First-principles data

- tetragonal MnCdCa6O8 (space group #123): r2SCAN+U bulk modulus B 124 GPa
- orthorhombic Pd2GdSi (space group #62): r²SCAN bulk modulus B 132 GPa
- Bi5CoFe4O15 (space group P1): r2SCAN+U bulk modulus B 77 GPa
- stannite Ag2CdGeSe4 (space group I-42m): r²SCAN bulk modulus B 53 GPa
- Ca4RhIn (space group P-1): r²SCAN bulk modulus B 30 GPa
- monoclinic SnCdCu2TeSe3 (space group #8): r²SCAN bulk modulus B 57 GPa
- monoclinic MnBaP2O7 (space group #14): r2SCAN+U bulk modulus B 61 GPa
- orthorhombic Ti3C2N (space group #71): r²SCAN bulk modulus B 276 GPa
- monoclinic TiK3S3 (space group #12): r2SCAN+rVV10 bulk modulus B 25 GPa
- orthorhombic NaKGeO3 (space group #33): r²SCAN bulk modulus B 50 GPa
- orthorhombic Ga2GeO4 (space group #40): r²SCAN bulk modulus B 52 GPa
- monoclinic Hf4ON (space group #14): r²SCAN bulk modulus B 188 GPa
- Ga2GeTe (space group I-42d): r2SCAN+rVV10 bulk modulus B 56 GPa
- cubic Al2Fe3Si3O12 (space group #230): r2SCAN+U bulk modulus B 180 GPa [expt.: bulk modulus = 168 GPa (almandite, garnet, 298 K, isothermal, pressure derivative fixed at 5.45, X-ray compression)]
- rhombohedral MgB9N (space group #166): r²SCAN bulk modulus B 216 GPa
- monoclinic Nb2AgTe4 (space group #12): r2SCAN+rVV10 bulk modulus B 62 GPa